DFT results

α-cristobalite SiO₂(101) with 4.9 Q3 silanols (single Si-OH) per nm², reaction O-Co(C5H5)* + NH3 → O-Co(NH2)* + CpH (co-reactant's ligand exchange; following O-H* + CoCp2 → O-Co(C5H5)* + CpH; the grafted Co is bonded to one O and one OH of the surface), surface supercell of 1.63 nm² / r²SCAN+rVV10 (remark: the reference surface isn't in its lowest form) / Bader net atomic charge on the reacting O atom, transition state -1.56 e / Bader net atomic charge on the reacting Co atom, transition state 1.09 e / Bader net atomic charge on the reacting N atom, transition state -1.14 e